First-principles data

Crystal, System, Functional, Remark, Upper-limit estimate of log10(k∞ / s⁻¹) at T = 200 °C, Upper-limit estimate of log10(k∞ / s⁻¹) at T = 300 °C, Upper-limit estimate of log10(k∞ / s⁻¹) at T = 400 °C
the gas-phase reaction Si(NSi2H6)(OMe)3 → Si(OMe)3 + NSi2H6, NSi2H6: disilylamido, a collision-limit estimate on CCSD(T)//PBE0-D3(BJ), not checked against measurements, -37.1, -27.1, -20.1
gas-phase reaction TeEtCl → TeCl + Et, -, a collision-limit estimate on r2SCAN-D4//PBE0-D3(BJ), not checked against measurements; spin-orbit coupling is treated only roughly, -2.9, 0.8, 3.4
gas-phase reaction ZrCl3Br → ZrCl2Br + Cl, -, a collision-limit estimate on r2SCAN-D4//PBE0-D3(BJ), not checked against measurements, -35.8, -26.6, -20.1
gas-phase reaction InMe2(OAc) → InMe2 + OAc, -, a collision-limit estimate on ωB97M(2)//PBE0-D3(BJ), not checked against measurements, -30.8, -22.0, -15.9